crystal & symmetry & system & method & remark & result & lab value \\
\hline
ilmenite-type ZnGeO$_3$ & - & Co on the Zn site, dopant: Co, 25% & PBEsol+SOC & - & net spin magnetisation per cell 2.996 μB; maximum spin magnetic moment on a single atom 2.564 μB; max. abs. orbital moment on a single atom 0.151 μB & - \\
Ba$_2$MgSbO$_6$ & Fm$\bar{3}$m & Bi on the Sb site, 1-in-4 replacement & HSE06 & - & substitution energy 3.08 eV & - \\
Ba2Au3 & R-3m & - & PET-OMAD-S (machine-learned potential) & - & volume per atom 30.7 Å3/atom & - \\
LaPtAs & P63/mmc & neutral La vacancy (site 1 of 2), 36-atom cell & r²SCAN & - & DOS near E$_F$ (about ±0.4 eV) 0.325 states/eV per atom & - \\
R-Nb$_2$O$_5$(010) surface & - & 5.7 Å thick film & HSE03 & - & conduction band minimum below the vacuum level 3.43 eV & Nb2O5 (phase not stated): electron affinity = 4.33 eV \\
InSe$_2$ & C2/m & - & LDA & doubtful: the gap is so narrow that the bands may be crossed or inverted & calculated minimum direct energy gap 0.388 eV & - \\
Fe2Pd8Al & C2/m & (001) surface, 17.4 Å film & r²SCAN & - & DOS near E$_F$ (about ±0.2 eV) 0.569 states/eV per atom; spin polarization ratio near the Fermi energy -44.46 %; maximum spin magnetic moment on a single atom 3.577 μB & - \\
Zr$_4$TiC$_5$(110) surface & I4/mmm & 9.2 Å thick film & r²SCAN & - & calculated bandgap 0.00 eV & - \\
GaAl$_2$C(10$\bar{1}$0) surface & P6$_3$/mmc & 7.9 Å thick film & LDA & doubtful: it includes the strain energy of another functional's geometry & specific surface energy 1.58 J/m2 & - \\
Ti$_4$GaGe$_7$ & C2 & neutral Ge vacancy (site 2 of 5), 48-atom supercell, referenced to the pure elements & r²SCAN & - & E$_f$ 0.91 eV & - \\
La$_2$Pd$_2$Te & P4/mbm & - & PBEsol & without LO-TO splitting & maximum zone-center phonon frequency (no LO-TO splitting) 167 cm^-1 & - \\
NbAuAl(11$\bar{2}$0) surface & P$\bar{6}$m2 & 13.1 Å thick film & HSE06 & doubtful: it includes the strain energy of another functional's geometry & specific surface energy 1.77 J/m2 & - \\
In$_4$Ga$_3$AlAs$_8$ & Pm & neutral Ga antisite on the As site (site 2 of 8), 32-atom supercell, referenced to the pure elements & r2SCAN+SOC & doubtful: it includes the strain energy of another functional's geometry & E$_f$ 2.10 eV & - \\
Ba$_2$TiSe$_4$ & P2$_1$/m & neutral O at an interstitial site, 28-atom supercell, referenced to the pure elements & HSE06 & doubtful: it includes the strain energy of another functional's geometry & E$_f$ -1.11 eV & - \\
Mg$_3$Cd$_2$HgS$_6$ & Cm & neutral S vacancy (site 2 of 6), 36-atom supercell, referenced to the pure elements & LDA & doubtful: it includes the strain energy of another functional's geometry & E$_f$ 2.64 eV & - \\
Mg$_2$Sc$_2$MnS$_6$ & - & (110) slab, ca. 10 Å thick, in the ordered crystal's own setting, outermost S sites occupied by Te & PBEsol & - & maximum spin magnetic moment on a single atom 4.159 μB & - \\
Ca2Pd6As3 & P31m & - & PBEsol & - & DOS near E$_F$ (about ±0.4 eV) 0.360 states/eV per atom & - \\
Ta$_5$W$_4$Cu & P4/mmm & - & r2SCAN+SOC & - & DOS near E$_F$ (about ±0.2 eV) 0.797 states/eV per atom & - \\
La2Mo2C3 & C2/m & - & PBEsol & - & E$_f$ -0.23 eV atom⁻¹ & - \\
SrSnTeO$_6$ & P312 & - & HISS+SOC & - & calculated minimum direct energy gap 5.792 eV & - \\
RuPt$_5$(110) surface & P4/mmm & 7.7 Å thick film & r2SCAN+D3(BJ) & - & DOS near E$_F$ (about ±0.2 eV) 1.306 states/eV per atom & - \\
Pt3GeBi5 & - & (10-10) film, about 11 Å thick (on the ordered crystal's own axes), with Sb for the outermost Bi & r²SCAN & - & E$_{vac}$ − E$_F$ 4.72 eV & - \\
Ga$_2$SiS(110) surface & I$\bar{4}$2d & 11.7 Å thick film & HISS & - & calculated bandgap 1.84 eV & - \\
RhNi(100) surface & I4$_1$/amd & 3.6 Å thick film & LDA & doubtful & E$_{vac}$ − E$_F$ 5.50 eV & - \\